First-principles data

crystal & space group & functional & remark & excess enthalpy over a mechanical mixture of P63mc AlN and P63mc ScN [meV per atom] \\
\hline
ScAlN$_{2}$ & Cm, No. 8 & DFT (PBE) & doubtful: it includes the strain energy of another functional's geometry & 113.1 \\